Q: What does r²SCAN ΔSCF give for interstitial Al in aluminum nitride (charge +1, atom: Al with 4 N at 1.84 to 1.97 Å and 1 Al at 2.49 Å, bonded to the defect's own Al) (remark: such values missed their lab check, which had only other elements)?
A: The ΔBE(Al 2p) vs. defect-free bulk is 0.99 eV, the initial-state term of ΔEB(Al 2p) (defective minus perfect crystal) is 1.04 eV and the final-state contribution to the Al 2p core-level shift relative to the perfect crystal is -0.05 eV.

Q: What does HSE06 ΔSCF on r²SCAN geometries give for a substitutional Hf impurity at the Al site paired with a H interstitial in alpha-aluminum oxide (charge 0, atom: Al with 1 H at 1.77 Å and 6 O at 1.88 to 2.06 Å, 1.8 Å from the defect) (remark: such values missed their lab check, which had only other elements)?
A: The ΔBE(Al 2p) vs. defect-free bulk is 0.14 eV.